First-principles data

Compound	System	Method	Remark	Result
clean copper (100) surface	reaction SiH2Cl2 → SiH2Cl* + Cl* (dissociative adsorption), surface cell area 1.01 nm²	transition-state theory on RPBE//r2SCAN+rVV10	r2SCAN+rVV10 missed its lab check on barriers	log10 of the rate of crossing the barrier in s⁻¹ (from the gas at 1 Torr, per free site, 300 °C) -4.4; log10 of the rate of crossing the barrier in s⁻¹ (from the gas at 1 Torr, per free site, 400 °C) -3.5
Cl-covered Ge(111)	reaction BH3(g) + Cl* → BH2* + HCl(g) (exchange with a surface group; the two bonds swap partners) at a surface Ge atom, 1.25 nm² cell	transition-state theory on HSE06-D3(BJ)//r2SCAN+rVV10 with a CCSD(T) cluster correction	not checked against measurements	log10 of the rate of crossing the barrier in s⁻¹ (from the gas at 1 Torr, per free site, 300 °C) -17.0; log10 of the rate of crossing the barrier in s⁻¹ (from the gas at 1 Torr, per free site, 400 °C) -14.2; log10 of the rate of crossing the barrier in s⁻¹ (from the gas at 1 Torr, per free site, 500 °C) -12.0
MgF2(110) slab	ligand transfer F* + HCOOH → HCOO* + HF, which hands HCOO to a top Mg atom (originally bonded to 5 F), surface unit cell of 1.58 nm²	transition-state theory on ωB97M-V//r2SCAN+rVV10	r2SCAN+rVV10 missed its lab check on barriers; a lower path may exist	log10 of the rate of crossing the barrier in s⁻¹ (from the gas at 1 Torr, per free site, 350 °C) 3.0; log10 of the rate constant of crossing the barrier in s⁻¹ (from the adsorbed state, 150 °C) -1.1; log10 of the rate constant of crossing the barrier in s⁻¹ (from the adsorbed state, 250 °C) 1.5; log10 of the rate constant of crossing the barrier in s⁻¹ (from the adsorbed state, 350 °C) 3.3
Si0.25Ge0.75(001)-(2×1) with H background coverage around the reaction site, fully strained to Si (−3.0%)	reaction Ge2H6(g) → GeH3* + GeH3* (dissociative adsorption) at the two atoms of one dimer (bare Si and bare Si), surface cell area 2.36 nm²	transition-state theory on HSE06-D3(BJ)//r2SCAN+rVV10 with a ωB97M-V cluster correction	r2SCAN+rVV10 missed its lab check on barriers; a lower path may exist; one random arrangement of the alloy	log10 of the rate of crossing the barrier in s⁻¹ (from the gas at 1 Torr, per free site, 300 °C) 1.0; log10 of the rate of crossing the barrier in s⁻¹ (from the gas at 1 Torr, per free site, 400 °C) 1.1; log10 of the rate of crossing the barrier in s⁻¹ (from the gas at 1 Torr, per free site, 500 °C) 1.1; log10 of the rate constant of crossing the barrier in s⁻¹ (from the adsorbed state, 300 °C) 6.7; log10 of the rate constant of crossing the barrier in s⁻¹ (from the adsorbed state, 400 °C) 7.5; log10 of the rate constant of crossing the barrier in s⁻¹ (from the adsorbed state, 500 °C) 8.1
bare MgO(100)	ligand transfer O* + CH3COCl → O-CO(CH3)* + Cl*, which hands Cl to a top Mg atom (originally bonded to 5 O), 1.41 nm² cell	transition-state theory on HSE06-D3(BJ)//r2SCAN+rVV10	not checked against measurements	log10 of the rate of crossing the barrier in s⁻¹ (from the gas at 1 Torr, per free site, 150 °C) 4.7; log10 of the rate of crossing the barrier in s⁻¹ (from the gas at 1 Torr, per free site, 250 °C) 3.9; log10 of the rate of crossing the barrier in s⁻¹ (from the gas at 1 Torr, per free site, 350 °C) 3.4; log10 of the rate constant of crossing the barrier in s⁻¹ (from the adsorbed state, 150 °C) 9.5; log10 of the rate constant of crossing the barrier in s⁻¹ (from the adsorbed state, 250 °C) 10.0; log10 of the rate constant of crossing the barrier in s⁻¹ (from the adsorbed state, 350 °C) 10.3
β-Si3N4(10-10) with surface group densities of 4.5 nm⁻² for NH2 and 4.5 nm⁻² for NH	etch step (*N)2SiF2 + HF(g) → (*N)SiF3 + *NH (HF breaking the Si-N back bond; once the site has reacted with 1 HF), 1.32 nm² supercell	transition-state theory on RPBE//r2SCAN+rVV10	r2SCAN+rVV10 missed its lab check on barriers	log10 of the rate of crossing the barrier in s⁻¹ (from the gas at 1 Torr, per free site, 250 °C) -9.9; log10 of the rate of crossing the barrier in s⁻¹ (from the gas at 1 Torr, per free site, 600 °C) -5.0; log10 of the rate constant of crossing the barrier in s⁻¹ (from the adsorbed state, 25 °C) -18.2; log10 of the rate constant of crossing the barrier in s⁻¹ (from the adsorbed state, 250 °C) -5.2; log10 of the rate constant of crossing the barrier in s⁻¹ (from the adsorbed state, 600 °C) 1.7
α-cristobalite SiO2(101) with single silanols (one OH per surface Si) at 4.9 per nm²	reaction O-SiHMe2* + O3 → O-SiHMe(OOOMe)* (oxidant's insertion; following O-H* + SiH2Me2 → O-SiHMe2* + H2; the grafted Si is bonded to one O of the surface), surface cell area 1.63 nm²	transition-state theory on RPBE//r2SCAN+rVV10	not checked against measurements; a lower path may exist; a spin crossing wasn't calculated; one determinant describes ozone poorly; other bonds change too	log10 of the rate of crossing the barrier in s⁻¹ (from the gas at 1 Torr, per free site, 100 °C) -13.4; log10 of the rate of crossing the barrier in s⁻¹ (from the gas at 1 Torr, per free site, 200 °C) -10.2; log10 of the rate of crossing the barrier in s⁻¹ (from the gas at 1 Torr, per free site, 300 °C) -8.0; log10 of the rate of crossing the barrier in s⁻¹ (from the gas at 1 Torr, per free site, 400 °C) -6.5
clean Si(001)-2×1 with rebonded SB steps	reaction NH3(g) → NH2* + H* (dissociative adsorption) at the two atoms of the upper terrace's last dimer (bare Si and bare Si), 4.73 nm² cell	transition-state theory on RPBE//r2SCAN+rVV10	r2SCAN+rVV10 missed its lab check on barriers; the steps were kept buckled, though a level form with spins is lower in some methods	log10 of the rate of crossing the barrier in s⁻¹ (from the gas at 1 Torr, per free site, 600 °C) 2.7; log10 of the rate of crossing the barrier in s⁻¹ (from the gas at 1 Torr, per free site, 800 °C) 2.7; log10 of the rate of crossing the barrier in s⁻¹ (from the gas at 1 Torr, per free site, 1000 °C) 2.7; log10 of the rate constant of crossing the barrier in s⁻¹ (from the adsorbed state, 400 °C) 6.1; log10 of the rate constant of crossing the barrier in s⁻¹ (from the adsorbed state, 600 °C) 7.6; log10 of the rate constant of crossing the barrier in s⁻¹ (from the adsorbed state, 800 °C) 8.6
hydroxylated monoclinic HfO2(-111), with 2.3 terminal OH and 2.3 bridging OH per nm²	reaction Co(CO)3(NO) → Co(CO)2(NO)* + CO (neutral ligand's displacement), 1.31 nm² cell	transition-state theory on HSE06-D3(BJ)//r2SCAN+rVV10	not checked against measurements; a higher saddle may lie on the way; its electronic state is in doubt; the products lie above the transition state	log10 of the rate of crossing the barrier in s⁻¹ (from the gas at 1 Torr, per free site, 100 °C) 0.0; log10 of the rate of crossing the barrier in s⁻¹ (from the gas at 1 Torr, per free site, 200 °C) 0.1; log10 of the rate of crossing the barrier in s⁻¹ (from the gas at 1 Torr, per free site, 300 °C) 0.2; log10 of the rate of crossing the barrier in s⁻¹ (from the gas at 1 Torr, per free site, 400 °C) 0.4
bare anatase TiO2(001)	etch step CF3I(g) → CF3 (on 1 O and 1 Ti) + I (on 1 Ti), with the surface's Ti-O parted (CF3I breaking its C-I bond), 1.28 nm² cell	transition-state theory on HSE06-D3(BJ)//r2SCAN+rVV10	not checked against measurements; the surface is metastable, as it has a lower form	log10 of the rate of crossing the barrier in s⁻¹ (from the gas at 1 Torr, per free site, 250 °C) -8.4; log10 of the rate of crossing the barrier in s⁻¹ (from the gas at 1 Torr, per free site, 600 °C) -4.3; log10 of the rate constant of crossing the barrier in s⁻¹ (from the adsorbed state, 25 °C) -21.6; log10 of the rate constant of crossing the barrier in s⁻¹ (from the adsorbed state, 250 °C) -6.8; log10 of the rate constant of crossing the barrier in s⁻¹ (from the adsorbed state, 600 °C) 1.0
(2×1)-reconstructed diamond(100) surface, each dimer carbon bonded to a single H	etch step (*C)2(*CH)CH + CF3(g) → (*C)2(*CH)C• + CHF3(g) (CF3• taking H), 1.01 nm² supercell	transition-state theory on rev-vdW-DF2//r2SCAN+rVV10	r2SCAN+rVV10 missed its lab check on barriers; semilocal DFT tends to lower or remove radicals' barriers	log10 of the rate of crossing the barrier in s⁻¹ (from the gas at 1 Torr, per free site, 25 °C) 3.9; log10 of the rate of crossing the barrier in s⁻¹ (from the gas at 1 Torr, per free site, 250 °C) 3.4; log10 of the rate of crossing the barrier in s⁻¹ (from the gas at 1 Torr, per free site, 600 °C) 3.3
AlAs (110) surface, otherwise clean	reaction AsH3(g) + CH3* → AsH2* + CH4(g) (exchange with a surface group; the molecule's H atom bonds to the surface group's C atom, and the rest of the molecule stays on the surface) at a surface Al atom, H adsorbed on a neighbouring As atom, 1.36 nm² slab cell	transition-state theory on rev-vdW-DF2//r2SCAN+rVV10	not checked against measurements	log10 of the rate of crossing the barrier in s⁻¹ (from the gas at 1 Torr, per free site, 400 °C) 0.1; log10 of the rate of crossing the barrier in s⁻¹ (from the gas at 1 Torr, per free site, 550 °C) 0.4; log10 of the rate of crossing the barrier in s⁻¹ (from the gas at 1 Torr, per free site, 700 °C) 0.6; log10 of the rate constant of crossing the barrier in s⁻¹ (from the adsorbed state, 400 °C) 5.3; log10 of the rate constant of crossing the barrier in s⁻¹ (from the adsorbed state, 550 °C) 6.5; log10 of the rate constant of crossing the barrier in s⁻¹ (from the adsorbed state, 700 °C) 7.2
Si0.5Ge0.5(100)-(2×1), with one H on each dimer atom	etch step H2O2(g) → H2O (near the surface, with no covalent bond to it) + O (on the site's own Ge and its neighbour Si), with the surface's Ge-Si (the named bond) parted (the first reaction of H2O2 near the Ge-Si dimer bond of (*Si)2(*SiH)GeH), near the site: one Si atom starts bonded to H at 1.49, Ge at 2.38, Ge at 2.39, Ge at 2.44 Å, 1.22 nm² cell	transition-state theory on RPBE//r2SCAN+rVV10	r2SCAN+rVV10 missed its lab check on barriers; another bond may react more easily; one random arrangement of the alloy	log10 of the rate of crossing the barrier in s⁻¹ (from the gas at 1 Torr, per free site, 25 °C) -10.5; log10 of the rate of crossing the barrier in s⁻¹ (from the gas at 1 Torr, per free site, 250 °C) -5.0; log10 of the rate of crossing the barrier in s⁻¹ (from the gas at 1 Torr, per free site, 600 °C) -1.8
3C-SiC(001)-2×1, otherwise covered with H	reaction H(g) + SiH2Cl* → SiH2* + HCl(g) (abstraction by a radical) at a surface Si atom, H adsorbed on a neighbouring Si atom, 1.52 nm² slab cell	transition-state theory on r2SCAN+rVV10	this method missed its lab check on barriers	log10 of the rate of crossing the barrier in s⁻¹ (from the gas at 1 Torr, per free site, 1100 °C) 4.4; log10 of the rate of crossing the barrier in s⁻¹ (from the gas at 1 Torr, per free site, 1350 °C) 4.7; log10 of the rate of crossing the barrier in s⁻¹ (from the gas at 1 Torr, per free site, 1600 °C) 4.9
pristine AlN(11-20)	reaction C3H8(g) → CH(CH3)2* + H* (dissociative adsorption; CH(CH3)2 goes to the Al atom and H to the N atom) at two bonded surface atoms (bare Al and bare N), 1.07 nm² surface cell	transition-state theory on r2SCAN+rVV10	this method missed its lab check on barriers	log10 of the rate of crossing the barrier in s⁻¹ (from the gas at 1 Torr, per free site, 1100 °C) -1.3; log10 of the rate of crossing the barrier in s⁻¹ (from the gas at 1 Torr, per free site, 1350 °C) -0.7; log10 of the rate of crossing the barrier in s⁻¹ (from the gas at 1 Torr, per free site, 1600 °C) -0.2; log10 of the rate constant of crossing the barrier in s⁻¹ (from the adsorbed state, 1100 °C) 7.1; log10 of the rate constant of crossing the barrier in s⁻¹ (from the adsorbed state, 1350 °C) 7.9; log10 of the rate constant of crossing the barrier in s⁻¹ (from the adsorbed state, 1600 °C) 8.5
clean GaAs(111)A-2×2	reaction H2O(g) → OH* + H* (dissociative adsorption; OH goes to the Ga atom and H to the As atom) at two bonded surface atoms (bare Ga and bare As), 1.66 nm² cell	transition-state theory on r2SCAN+rVV10	this method missed its lab check on barriers	log10 of the rate of crossing the barrier in s⁻¹ (from the gas at 1 Torr, per free site, 400 °C) -2.3; log10 of the rate of crossing the barrier in s⁻¹ (from the gas at 1 Torr, per free site, 550 °C) -1.4; log10 of the rate of crossing the barrier in s⁻¹ (from the gas at 1 Torr, per free site, 700 °C) -0.7; log10 of the rate constant of crossing the barrier in s⁻¹ (from the adsorbed state, 400 °C) 3.8; log10 of the rate constant of crossing the barrier in s⁻¹ (from the adsorbed state, 550 °C) 5.3; log10 of the rate constant of crossing the barrier in s⁻¹ (from the adsorbed state, 700 °C) 6.3